Computed values

Within r2SCAN, Ti5Co6Ni (Immm) is found to have a lattice constant a of 3.987 Å, a lattice constant b of 6.225 Å, a lattice constant c of 11.88 Å, a density of 7.338 g/cm³, a mean distance to the nearest neighbour of 2.453 Å and a shortest distance between two atoms of 2.414 Å. Sn substituting for Al in Zn2AlTe4 (P-42m) (1 in 4) was studied in r2SCAN, where its lattice constant a equals 6.090 Å, its lattice constant c equals 5.815 Å, its mean distance from the doped site to its 4 nearest neighbours equals 2.775 Å and its change in volume per atom equals 1.410 %.